compound & symmetry & measured & method & remark & result \\
\hline
fcc Fe & Fm-3m & Young's modulus = 120 GPa (austenite (fcc), 1185 K, dynamic technique), C11 = 154 GPa (γ (fcc), single crystal, 1428 K, adiabatic, approximate), C12 = 122 GPa (γ (fcc), single crystal, 1428 K, adiabatic, approximate), C44 = 77 GPa (γ (fcc), single crystal, 1428 K, adiabatic, approximate); Fe (Im-3m): shear modulus = 82 GPa (polycrystal, electrolytic) & AM05 & not the ground state; doubtful & Voigt–Reuss–Hill shear modulus 202.7 GPa; Young's modulus (Voigt–Reuss–Hill average) 504.0 GPa; C11 486.5 GPa; C12 246.8 GPa; C44 288.3 GPa \\
TlGaP₂ & R3m, No. 160 & - & MACE-MPA-0 (machine-learned potential) & - & Voigt–Reuss–Hill shear modulus 24.21 GPa; Young's modulus (Voigt–Reuss–Hill average) 64.69 GPa; C11 96.68 GPa; C12 44.97 GPa; C13 45.54 GPa; C33 131.3 GPa \\
α-gallium(III) nitride & - & shear modulus = 121 GPa (wurtzite, single crystal, indentation), Young's modulus = 305 GPa (hexagonal, Voigt average of measured single-crystal stiffnesses), C11 = 390 GPa (wurtzite), C12 = 145 GPa (wurtzite), C13 = 106 GPa (wurtzite, single crystal, bulk), C33 = 398 GPa (wurtzite) & GFN1-xTB (tight binding) & - & Voigt–Reuss–Hill shear modulus 52.91 GPa; Young's modulus (Voigt–Reuss–Hill average) 134.4 GPa; C11 175.4 GPa; C12 64.33 GPa; C13 49.37 GPa; C33 201.2 GPa \\
MgCuF₃ & P2/m, No. 10 & - & PET-MAD-S 1.6 (machine-learned potential) & - & Voigt–Reuss–Hill shear modulus 25.81 GPa; Young's modulus (Voigt–Reuss–Hill average) 67.44 GPa; isotropic Poisson ratio (VRH) 0.306; polycrystalline longitudinal elastic wave velocity v_l 4.855 km s⁻¹; v_t (polycrystal) 2.565 km s⁻¹; θ_D from the mean sound velocity 370.2 K \\